{"compound": "(001)-oriented Ca2AgN surface", "space_group": "Cmcm, No. 63", "system": "7.3-Å-thick slab", "method": "SG4", "remark": "doubtful: it includes the strain energy of another functional's geometry", "surface energy [J/m²]": 0.68}
{"compound": "(100)-oriented ZrCoCu2 surface", "space_group": "I4/mmm, No. 139", "system": "5.4-Å-thick slab", "method": "MS0", "remark": "doubtful: it includes the strain energy of another functional's geometry", "surface energy [J/m²]": 1.71}
{"compound": "(110)-oriented CaAuInGa surface", "space_group": "C2/m, No. 12", "system": "8.2-Å-thick slab", "method": "r²SCAN", "surface energy [J/m²]": 0.94}
{"compound": "V6Au", "space_group": "R-3", "system": "(10-10) surface, 16.1 Å film", "method": "PET-OMAD-S (machine-learned potential)", "surface energy [J/m²]": 2.29}